Computed values

Compound & Symmetry & Case & Functional & Result \\
\hline
CoPS & Pmn2_1 & (010) surface, slab thickness = 4.4 Å & PET-OMat-S (machine-learned potential) & surface energy 1.27 J/m2 \\
ilmenite-type ZnGeO3 & R-3 & Pt substituting for Zn, 1 in 8 & r²SCAN+rVV10 & net spin moment of the cell 2 μB; largest spin moment on one atom 1.291 μB \\
Ge4Ta3Zr2 & P2_1/c & - & r2SCAN & lattice constant a 6.977 Å; lattice constant b 6.968 Å; lattice constant c 6.850 Å; density 10.78 g/cm³; mean distance to the nearest neighbour 2.631 Å; β of the conventional cell 109.9 ° \\
FrSnAs & P63mc & - & PBEsol & hole mass (harmonic mean over directions) 0.204 m_e; shear modulus (Hill average) 15.81 GPa; Young's modulus (Hill average) 39.59 GPa; elastic constant C11 47.43 GPa; elastic constant C12 18.65 GPa \\